DFT results

| compound | space group | case | method | remark | result |
|---|---|---|---|---|---|
| aluminum | #225 | F hopping between interstitial positions, at the highest-energy saddle point for 3D diffusion, F coordinated by 2 Al | r2SCAN | rough, from a coarse k-mesh | relaxation volume 14.8 Å³ |
| ZrO2:Al (6.25 cat%) in the monoclinic P21/c phase with compensating V_O on 1.56% of sites | - | εxx = εyy = +3% referred to the polar phase's (111) plane, this phase's own lowest-energy orientation, one SQS realization, Zr30Al2O63 | r²SCAN+rVV10 | not checked against measurements | mean static permittivity (at fixed strain) 21.1; static permittivity normal to the film (at fixed strain, with its long axis at about 55° to the film's normal, its twofold axis at about 55° to the film's normal and the normal within its obtuse angle) 20.1; mean optical permittivity 4.88; lowest principal static permittivity (at fixed strain) 17.6; middle principal static permittivity (at fixed strain) 21.2; highest principal static permittivity (at fixed strain) 24.6 |
| glassy SiO2 | - | reaction Si-O + H2S → Si-SH + H-O of one molecule with one Si-O bond, at the TS for cleavage of one typical Si–O bond (length 1.62 Å, Si–O–Si angle 128°, Si center bound to 4 O, departing O to 2 Si) | r²SCAN+rVV10 | a learned potential made the glass | Bader charge of the attacked Si 3.16 e; Bader charge of the leaving O -1.53 e; Bader charge of the molecule's S -0.48 e; Bader charge of the transferred H 0.51 e |
| Rh on Ru's site in amorphous Ru50Zr50 | - | mean over sites | PBEsol on r²SCAN geometries | not checked against measurements; a learned potential made the glass | substitution energy (against bulk Rh and bulk Ru) -0.76 eV |
| the aqueous cleavage of the Si-N bond of Si(NH2)3-NHSiH3 (a cluster model of silicon nitride) by HF with acetic acid | - | 3 further explicit waters, etchant at 1 mol/L, its parts already together, associative path | r²SCAN-D4/SMD//B3LYP-D4 | this method missed its lab check; the change with temperature is unreliable; probably overstates the barrier, as another protonated group would leave first; ωB97M-V's Si-N barriers are far below those from measured etch rates | log10 of the Eyring rate per bond in s⁻¹ (80 °C, 1 mol/L of preassociated etchant) 8.3 |
| bare α-Al2O3(0001) | - | N atom (bonded to 2 C and Si, and to Al of the surface) of intact adsorbed SiMe3(NMe2), coverage 0.73 per nm² | r²SCAN on r²SCAN+rVV10 geometries | - | Bader charge of N (ground state) -1.58 e; Bader charge of N (with the core hole, counting its charge) -1.37 e; adsorbate's gain of Bader electrons with the core hole (which overstates the charge transfer) 0.11 |
| YI2 + I channel of gas-phase YI3 dissociation | - | - | ωB97M-V//ωB97X-D3(BJ) | not checked against measurements | bond dissociation energy at 0 K 3.83 eV |
| a free-standing (011) film of 8 cation layers cut from polar orthorhombic (Pca21) Hf0.5Zr0.5O2 | - | polar axis c, Hf and Zr in alternate planes, with 2 H2O taken up on each face and 1 × (H⁺ taken off on the positive face and H⁺ added on the negative face) per 37 Å² cell | r²SCAN+rVV10 | not checked against measurements | mean cation Bader charge in cation layer 1 (counted from the polarization's positive face) 2.64 e; mean cation Bader charge in cation layer 2 (counted from the polarization's positive face) 2.67 e; mean cation Bader charge in cation layer 3 (counted from the polarization's positive face) 2.67 e; mean cation Bader charge in cation layer 4 (counted from the polarization's positive face) 2.67 e; mean cation Bader charge in cation layer 5 (counted from the polarization's positive face) 2.67 e; mean cation Bader charge in cation layer 6 (counted from the polarization's positive face) 2.67 e |
| cyclo[CCCH2CH2CHCHCH2CH]_ad + O_ad → cyclo[CCCH2CH2CCHCH2CH]_ad + OH_ad on the (0001) surface of Ru | - | - | rev-vdW-DF2 | not checked against measurements | reaction energy (each species adsorbed separately) 0.58 eV |
| the reaction Si2H6* → SiH3SiH2* + H* on Si-terminated TiSi(210) (axes b < c < a) | - | - | harmonic transition-state theory on RPBE//rev-vdW-DF2 | the barrier may be far too high, as the path may not begin at the reactant's lowest pose | log10 of the backward rate constant in s⁻¹ (300 °C, per site at unit coverages) 8.1; log10 of the reaction probability per collision from the gas (300 °C) -0.8 |
| gas-phase reaction Pt(C2H4)(CO)3 → Pt(C2H4)(CO)2 + CO | - | - | PBE0-D3(BJ) | not checked against measurements | bond dissociation enthalpy at 298 K 20.6 kJ/mol; reaction entropy at 298 K and 1 bar 127 J/(mol K) |
| Ta2Se | #129 | structure optimized with r2SCAN | r²SCAN + SOC + Boltzmann transport with a constant relaxation time | the same calculation in r2SCAN missed its lab check on Hall coefficients for a constant mean free path; without dispersion, so weakly bound layers or chains may lie too far apart; the mean Hall coefficient's sign depends on the scattering that is assumed; so anisotropic that a polycrystal's value can lie far from the mean | ordinary weak-field Hall coefficient at 295 K (negative if electron-like) (field along a) -4.29 ×10⁻¹⁰ m³/C; ordinary weak-field Hall coefficient at 295 K (negative if electron-like) (field along c) 17.7 ×10⁻¹⁰ m³/C; ordinary weak-field Hall coefficient at 295 K (negative if electron-like) (averaged over directions) 3.03 ×10⁻¹⁰ m³/C |
| bare Cu(111) | - | bis(ethylcyclopentadienyl)ruthenium adsorbed on a full inhibitor layer of aniline (bound by aniline → C6H6N* + ½ H2; 5.4 per nm²), less one molecule per cell,, 1.48 nm² cell | transition-state theory on rev-vdW-DF2//r²SCAN+rVV10 | not checked against measurements; with estimated vibrations | log10 of the rate constant of molecular desorption in s⁻¹ (150 °C) 12.2 |
| Cl occupying the oxygen site in underdense a-InGaZnO4 (ρ = 5.24 g cm⁻³) | - | - | DD-PBE0 | a learned potential made the glass; not checked against measurements | standard deviation over sites of the reaction energy of filling the O vacancy (from ½Cl2, charge 0 when empty and +1 when filled, Fermi level at the conduction band minimum) 0.53 eV; standard deviation over sites of the reaction energy of filling the O vacancy (from ½Cl2, charge +2 when empty and +1 when filled, Fermi level at the conduction band minimum) 0.52 eV |
| In–I pair (neutral atoms, isolated) | - | positive sign corresponds to δ+ on I, lowest electronic state obtained | scalar-relativistic r²SCAN | - | dipole moment (1.4 Å apart) 2.57 D; dipole moment (1.5 Å apart) 2.54 D; dipole moment (1.6 Å apart) 2.47 D; dipole moment (1.8 Å apart) 2.10 D; dipole moment (2 Å apart) 1.38 D; dipole moment (2.2 Å apart) 0.36 D |
| clean tungsten (110) surface | - | reaction MoCl5 → MoCl4* + Cl* at a full inhibitor layer of hexanethiol (bound by HexSH → C6H13S* + ½ H2; 6.1 per nm²), 1.48 nm² supercell, gas pressure 10 Pa | transition-state theory on r²SCAN+rVV10 | not checked against measurements; each molecule is taken to wait as the bound ion; from a constrained structure, not a true saddle; the adsorbed precursor is ionized, so this holds only at about one per cell; the inhibitors move aside, over an unknown barrier; the top may be a constrained point on the way into the layer; with estimated vibrations | Arrhenius activation energy of the reaction from the adsorbed state (400 °C) 3.54 eV; log10 of the prefactor of the reaction from the adsorbed state in s⁻¹ (400 °C) 12.2; log10 of the rate constant of the reaction from the adsorbed state in s⁻¹ (400 °C) -14.4 |